the gas-phase reaction SiCl(CH3)3 + Si(NH2)4 → Si(CH3)3(NH2) + SiCl(NH2)3, second reactant: a molecular model of an amino group; surface modeled: silicon nitride / ωB97M-V//ωB97X-D3(BJ) (remark: not checked against measurements) / ΔH_TS (298 K, singlet, step 1 of 2, vs. separated reactants) 71.4 kJ/mol
SiCl(CH3)3 + Si2H6 → SiH(CH3)3 + SiH3SiH2Cl (gas-phase ligand exchange) / PW6B95-D3(BJ)//ωB97X-D3(BJ) (remark: not checked against measurements) / heat of reaction ΔH at 298 K 28.2 kJ/mol
gaseous Zn(OH)(hfac), name: (hexafluoroacetylacetonato)(hydroxo)zinc / binary-encounter-Bethe (BEB) theory on Hartree-Fock orbitals with an ωB97M-V threshold (remark: not checked against measurements) / maximum total electron-impact ionization cross section 18.5 Å² / electron impact energy at maximum σ_ion 116 eV
wz-ZnO with a cation-site Be concentration of 4.17%, zero external stress, random alloy modelled by one Zn46Be2O48 SQS / r²SCAN (remark: not checked against measurements) / c-axis longitudinal speed of sound under open-circuit conditions 6.59 km s⁻¹
diamond cubic silicon (Fd-3m, cubic), H_i–Sn_Si, charge 0, spin 1/2, about C3v symmetry, nucleus: Si with 4 Si at 2.35 to 2.36 Å, 6.02 Å from the atom with the most spin, mean of 3 alike / PBEsol on HSE06 geometries (remark: this charge is never the stable one; sensitive to the k-mesh; rough, as it's sensitive to the k-mesh; the isotropic part lacks core polarization) / ²⁹Si isotropic hyperfine coupling constant -4.64 MHz / anisotropic part b of the silicon-29 hyperfine interaction (where A∥ = a + 2b) -1.39 MHz
amorphous-phase InGaZnO4, O atom (bonded to 1 In, 1 Ga and 1 Zn; 3.39 Å from the defect) at interstitial H (charge -1; as H on metal; nearest metals Ga at 1.6 Å, Zn at 1.8 Å, Zn at 2.9 Å, Ga at 3.1 Å and Zn at 3.5 Å) / r²SCAN (remark: such values missed their lab check; a learned potential made the glass; usually not the lowest form at this charge; includes a lasting rearrangement of the glass) / ¹⁷O quadrupolar coupling constant C_Q 5.82 MHz / asymmetry parameter of the nuclear quadrupole interaction 0.30
V_O–F complex near the a-Al2O3/bixbyite In2O3(001) interface, within non-crystalline Al2O3, 1.9 Å from interface no. 1 / r²SCAN (remark: one site in one model; shallow levels aren't counted) / energetically favoured charge state throughout the energy gap of In2O3 in the bixbyite structure 1 e
polar orthorhombic (Pca21) ZrO2 with Gd on 6.25% of the cation sites and compensating vacancies on 1.56% of the O sites, clamped to the polar phase's (001) plane at -1% biaxial strain, in its own lowest orientation, one quasi-random Zr30Gd2O63 cell / HSE06 on r2SCAN+rVV10 geometries (remark: not checked against measurements; 4f levels left out) / ΔE_HOMO relative to the polar Pca2_1 film, aligned at the anions 0.00 eV / CBM position referenced to the CBM of the polar Pca21 film, using anion alignment 0.00 eV
gas-phase reaction SiMe3(CF3) → SiMe2(CF3) + Me / a collision-limit estimate on r2SCAN-D4//PBE0-D3(BJ) (remark: not checked against measurements) / upper-limit estimate of log10(k_∞ / s⁻¹) at T = 200 °C -20.9 / upper-limit estimate of log10(k_∞ / s⁻¹) at T = 300 °C -14.0 / upper-limit estimate of log10(k_∞ / s⁻¹) at T = 400 °C -9.1
product complex of the gas-phase protolysis Al(N(CH3)2)3 + HCl → Al(N(CH3)2)2Cl + HN(CH3)2, 2S+1 = 1 / PW6B95-D3(BJ)//ωB97X-D3(BJ) (remark: not checked against measurements) / enthalpy minus the summed enthalpies of the isolated reactants, all at 298 K -205.9 kJ/mol
wurtzite aluminum nitride (P6_3mc, hexagonal), Pd_i diffusion, path: the lowest for long-range travel within one plane, charge 0 / r²SCAN (remark: not checked against measurements) / E_m(ΔV/V_0 = -1.5%, hydrostatic strain) 1.180 eV / E_m(ΔV/V_0 = +1.5%, hydrostatic strain) 1.055 eV / E_m at -2% biaxial (001) in-plane strain 1.108 eV / E_m at +2% biaxial (001) in-plane strain 1.055 eV / migration energy at -1% strain under uniaxial stress along [100], most favorable orientation 1.136 eV / migration energy at +1% strain under uniaxial stress along [100], most favorable orientation 1.119 eV
isolated K⁰–Hf⁰ atom pair, lowest-energy state found, classical scattering from the repulsive branch, Hf incident on K at rest, as a function of laboratory energy / scalar-relativistic r2SCAN (remark: not checked against measurements) / S_n at 557 eV 711 eV Å² / S_n at 1670 eV 1290 eV Å² / S_n at 5565 eV 2300 eV Å² / S_n at 16695 eV 3590 eV Å²
interstitial O at the asymmetric 61.9° grain boundary (1 -5 5)/(-7 -1 1) (Σ17) in bcc Mo, site ranked 38 of 60 from the most stable by a learned potential, 0.71 solute atoms per nm² / r2SCAN + Landauer transport (remark: this method missed its lab check on pure metals' clean boundaries; may depend on the cell's size) / additional specific resistance due to the solute 0.039 fΩ m² / AR 0.991 fΩ m² / average reflection probability R for electrons incident from the (1 -5 5) grain 53.1 % / average reflection probability R for electrons incident from the (-7 -1 1) grain 55.7 % / specific Landauer conductance (per unit area) 0.5485 ×10¹⁵ S/m²
a-SiO2 (4.1 OH/nm²), reaction [C2H3O2]* + HfCp(NMe2)3 → NMe2* + [C2H3O2]Hf(C5H5)(NMe2)2 (HfCp(NMe2)3 = (cyclopentadienyl)tris(dimethylamido)hafnium) at a full inhibitor layer of acetic acid (bound by AcOH + OH* → C2H3O2* + H2O; 3.4 per nm²), less one molecule per cell,, 1.45 nm² periodic slab model / HSE06-D3(BJ)//r2SCAN+rVV10 (remark: not checked against measurements; an unconfirmed saddle; one patch of a glass that a learned potential made; the slab has a lower form) / transition-state level, with the zero of energy at the separated reactants 0.19 eV / E_TS − E_IS, with the adsorbed state as initial state (IS) 1.16 eV
threefold-coordinated Si atom bonded to two Ge and one O close to the interface between a HfO2/SiO2 bilayer and Si0.75Ge0.25(001) epitaxially strained to Si, 0.4 Å into the Si0.75Ge0.25 from interface 4, the lower (001) face of Si0.75Ge0.25 against SiO2, total charge 0, reaction: Si-H + NH3 → Si-NH2 + H2 / r2SCAN + harmonic transition-state theory (remark: one path at one site in one model; the products have a lower arrangement; only H's modes are counted; no tunnelling; not checked against measurements) / reverse H/D kinetic isotope effect at 125 °C 2.2 / reverse H/D kinetic isotope effect at 400 °C 2.1
Ge:Hf0.5Zr0.5O2, tetragonal P42/nmc, 3.12% cation-site substitution with 1.56% O-site vacancies that are not charge-compensated, zero external stress, random alloy modelled by one Zr16Hf15GeO63 SQS / LDA (remark: the same calculation in r2SCAN+rVV10 missed its lab check; the tetragonal cell is distorted, and is tetragonal only on average) / energy referenced to the polar Pca21 structure 18.7 meV per formula unit
gas-phase ion-pair formation e⁻ + Rh(CO)(CNMe) → Rh(CO)⁺ + CNMe⁻ (as loosely held pieces) + e⁻, CNMe: methyl isocyanide / ωB97M-V//ωB97X-D3(BJ) (remark: not checked against measurements) / thermochemical onset at 0 K 9.57 eV
aqueous Si-Sn scission with OH⁻ as the etching species (SiF3-SnH3 cluster for SiGeSn), with 3 extra explicit water molecules and 1 M etchant, via an associative route / ωB97M-V/C-PCM//B3LYP-D4 (remark: this method missed its lab check; rough, as its top isn't a saddle) / Gibbs free energy of activation ΔG‡ at 25 °C for the greatest climb from the reactants or any previously reached minimum 40.5 kJ/mol / log10(k_Eyring/s⁻¹) per bond at 25 °C with 1 mol/L etchant 5.7
carbon (Fd-3m, cubic), point defect B_i, defects of charge +1 at 1×10²⁰ cm⁻³, 300 K, single-mode relaxation time approximation, no scattering by free electrons or holes / PBEsol (partly with r2SCAN force constants) + T-matrix and Boltzmann transport (remark: the same calculation in r2SCAN missed its lab check on dopants that give free carriers; from a small supercell, whose images affect the defect strongly) / ν at 50% cumulative κ_L 4.6 THz / phonon MFP Λ at κ_cum/κ_L = 50% 1300 nm
gaseous ZrF4(NH3), name: amminetetrafluorozirconium / binary-encounter-Bethe (BEB) theory on Hartree-Fock orbitals with an ωB97M-V threshold (remark: not checked against measurements; Hartree-Fock's electronic state may differ from DFT's) / maximum total electron-impact ionization cross section 9.60 Å² / electron impact energy at maximum σ_ion 114 eV
CsCl-type IrAl(110) with one adsorbed H atom per cell, 101 Å² surface cell / r²SCAN (remark: not checked against measurements; a wider cell would probably scatter more) / fraction of reflected electrons with conserved in-plane wavevector 0.95 / R_inter (fraction of electrons reflected into another band) 0.05
a single Ag adatom on Ru(0001), with a full layer of H in fcc hollows / r2SCAN+rVV10 / shortest interatomic distance to H at the top of the lowest hopping barrier 1.90 angstrom / adatom z coordinate at the saddle point of the easiest hop, with the clean surface's topmost atom at z = 0 1.32 angstrom / Bader partial charge at the lowest-barrier hop's transition state 0.29 e / absolute Hirshfeld spin moment of the adatom at the saddle point of the easiest hop 0.00 μB
an isolated pair of neutral Ca and Ru atoms, lowest electronic state found, relative to the separate atoms / scalar-relativistic r2SCAN (remark: not checked against measurements) / E_int at R = 0.6 Å 883.4 eV / E_int at R = 0.7 Å 522.9 eV / E_int at R = 0.8 Å 303.0 eV / E_int at R = 0.9 Å 178.2 eV / E_int at R = 1 Å 107.4 eV / E_int at R = 1.1 Å 65.61 eV
monoclinic zirconia (P2_1/c, monoclinic), point defect Cu_Zr / HSE06 / nearest-neighbour distance d_NN of Cu (neighbour: O), charge +3 1.77 angstrom / off-centre displacement of the Cu atom at charge +3 0.93 angstrom / nearest-neighbour distance d_NN of Cu (neighbour: O), charge +2 1.78 angstrom / off-centre displacement of the Cu atom at charge +2 0.74 angstrom / nearest-neighbour distance d_NN of Cu (neighbour: O), charge +1 1.90 angstrom / off-centre displacement of the Cu atom at charge +1 0.63 angstrom
hexagonal La2O3 (P-3m1), Ru migration by the interstitial mechanism, path: the lowest for long-range travel within one plane, charge +1 / r²SCAN (remark: the supercell may bias an open shell's anisotropy; not checked against measurements) / E_m(ΔV/V_0 = -1.5%, hydrostatic strain) 2.252 eV / E_m(ΔV/V_0 = +1.5%, hydrostatic strain) 1.925 eV / E_m at -2% biaxial (001) in-plane strain 2.105 eV / E_m at +2% biaxial (001) in-plane strain 1.924 eV / migration energy at -1% strain under uniaxial stress along [100], most favorable orientation 2.122 eV / migration energy at +1% strain under uniaxial stress along [100], most favorable orientation 2.043 eV
step-free, uncovered RhSi(010) surface (MnP prototype), smallest surface unit cell / PBEsol + Boltzmann transport (remark: the same calculation in r2SCAN missed its lab check on pure metals) / complement of the specularity parameter, 1 - p (0 for specular scattering) 0.713 / resistivity increase due to surface scattering times film thickness, per surface, for thick films, averaged over the direction of current flow 136.61 μΩ cm nm / resistivity size-effect coefficient per surface, Δρ × t, thick-film limit, transport along [100] 225.55 μΩ cm nm / resistivity size-effect coefficient per surface, Δρ × t, thick-film limit, transport along [001] 47.72 μΩ cm nm / diffuse fraction (1 − p) for the unrelaxed atomic positions, 0 for mirror-like reflection 0.803 / Δρ·d per surface, thick-film limit, p = 0 191.62 μΩ cm nm
gaseous diethyltellurium (TeEt2), Te atom (bonded to 2 C), free gas-phase molecule / RPBE ΔSCF on r2SCAN+rVV10 geometries (remark: its lab check passed, but lacked some of these elements; its calibration, in a metal, may not carry over) / Te 3d5/2 BE (vs. E_vac, one-point calibration to experiment) 579.14 eV
MnBr(CO) + CO dissociation channel of the isolated MnBr(CO)2 molecule / ωB97M-V//ωB97X-D3(BJ) (remark: not checked against measurements) / bond dissociation energy at 0 K 0.62 eV
amorphous In-Ga-Zn oxide (In:Ga:Zn = 1:1:4), Ga atom (bonded to 4 O at 1.79 to 1.91 Å), defect-free, quenched sample 4 / r2SCAN with semicore states (remark: such values missed their lab check; a learned potential made the glass) / quadrupole interaction constant C_Q of the ⁷¹Ga nucleus 20.3 MHz
α-alumina (R-3c, rhombohedral), point defect C_Al, charge +3, spin 1, about C1 symmetry, nucleus: Al with 6 O at 1.83 to 1.99 Å, 1.88 Å from the atom with the most spin / r2SCAN on HSE06 geometries / ²⁷Al quadrupolar coupling constant -2.00 MHz / spin-up minus spin-down electron count in the atom's Voronoi cell -0.008 electrons
reaction Ni(CH2CHCH2)Cp(g) + SiH2I2(g) → NiSi(s) + 8/5 CpH(g) + 1/5 H2(g) + 2 HI(g) / rev-vdW-DF2 (remark: this method missed its lab check, putting depositions too far uphill) / electronic reaction energy ΔE_r -0.08 eV / reaction Gibbs energy at 200 °C with all gaseous species at partial pressures of 1 bar -1.28 eV / reaction Gibbs energy at 300 °C with all gaseous species at partial pressures of 1 bar -1.50 eV / reaction Gibbs energy at 400 °C with all gaseous species at partial pressures of 1 bar -1.71 eV
N on O's site in amorphous In-Ga-Zn oxide (In:Ga:Zn = 2:1:1), mean over sites / HISS (remark: a learned potential made the glass; not checked against measurements, and a related check on crystals missed) / reaction energy ΔE for V_O (charge 0) + ½N2 → filled site (charge -1) with E_F at the conduction band minimum (negative if favourable) -0.16 eV / reaction energy ΔE for V_O (charge +2) + ½N2 → filled site (charge -1) with E_F at the conduction band minimum (negative if favourable) -0.91 eV